Computed values

Formula	Symmetry	System	Theory	Remark	Result
platinum dialuminide	Fm-3m, No. 225	fluorite phase, under isotropic tensile stress	DFT (PBEsol)	-	hydrostatic tensile stress (at 0.8% mean linear strain) 3.16 GPa; hydrostatic tensile stress (at 2% mean linear strain) 7.22 GPa; hydrostatic tensile stress (at 4% mean linear strain) 12.5 GPa; hydrostatic tensile stress (at 6% mean linear strain) 16.3 GPa; hydrostatic tensile stress (at 8% mean linear strain) 18.9 GPa; hydrostatic tensile stress (at 10% mean linear strain) 20.5 GPa
clean C54-TiSi2(001)	-	Mo atom (in C6MoO5; bonded to 6 C) of reacted Mo(CO)6 (split into C6MoO5 (on Si and Ti) and O (on Si and Ti)), θ = 0.64 nm⁻²	RPBE ΔSCF on r2SCAN+rVV10 geometries	its lab check passed, but had no case like this; the thin slab distorts; the surface is metastable, as it has a lower form; its calibration, in a metal, may not carry over; other products may be lower; less sure for a transition metal in a compound	core-level Mo 3d5/2 binding energy (from the Fermi level, calibrated to one measured line) 228.24 eV